Calculated properties

Compound; Space group; Case; Theory; Remark; Result
CsZnScTe3; Cmcm; -; ensemble Monte Carlo (on r²SCAN's valleys corrected by HSE06); with couplings borrowed from higher states; "electron mobility along the field by Monte Carlo 63 cm²/(V s); mean energy of electrons at 100 kV/cm 0.072 eV; mean velocity of electrons over their first 50 nm at 100 kV/cm 0.56 10⁷ cm/s; drift velocity of electrons at 100 kV/cm 0.58 10⁷ cm/s"
Ag2HgSiSe3S; Cm; bands: hse06, direction: fastest, kelvin: 300, field: 100, length: 50, deformation: 0.6; ensemble Monte Carlo (on r²SCAN's valleys corrected by HSE06, with an input set by hand); with an input chosen by hand, with imaginary phonons left out; electron mobility along the field by Monte Carlo 570 cm²/(V s)
AlSbO3; R-3; -; ensemble Monte Carlo (on r²SCAN's valleys corrected by HSE06); with couplings borrowed from higher states; "electron mobility along the field by Monte Carlo 32 cm²/(V s); mean energy of electrons at 100 kV/cm 0.043 eV; mean velocity of electrons over their first 50 nm at 100 kV/cm 0.26 10⁷ cm/s; drift velocity of electrons at 100 kV/cm 0.27 10⁷ cm/s"
cubic boron monoarsenide; -; bands: hse06, direction: fastest, kelvin: 300, field: 100, length: 50; ensemble Monte Carlo (on r²SCAN's valleys corrected by HSE06); with couplings borrowed from higher states; electron mobility along the field by Monte Carlo 1000 cm²/(V s)
zincblende aluminum monophosphide; -; bands: hse06, direction: fastest, kelvin: 300, field: 100, length: 50, mass: 0.395; ensemble Monte Carlo (on r²SCAN's valleys corrected by HSE06, with an input set by hand); with an input chosen by hand; electron mobility along the field by Monte Carlo 400 cm²/(V s)
Cu2CdSiTeSe3; Cm; bands: hse06, direction: fastest, kelvin: 300, field: 100, length: 50, height: 0.09; ensemble Monte Carlo (on r²SCAN's valleys corrected by HSE06, with an input set by hand); with an input chosen by hand; electron mobility along the field by Monte Carlo 1300 cm²/(V s)
NaAgGa2O4; I-4; -; ensemble Monte Carlo (on r²SCAN's valleys corrected by HSE06); -; "electron mobility along the field by Monte Carlo 150 cm²/(V s); mean energy of electrons at 300 kV/cm 0.468 eV; mean velocity of electrons over their first 50 nm at 300 kV/cm 1.92 10⁷ cm/s; drift velocity of electrons at 300 kV/cm 2.17 10⁷ cm/s"
Ca2CdP2; Cmc21; bands: hse06, direction: fastest, kelvin: 300, field: 100, length: 50, height: 0.5; ensemble Monte Carlo (on r²SCAN's valleys corrected by HSE06, with an input set by hand); with an input chosen by hand; electron mobility along the field by Monte Carlo 310 cm²/(V s)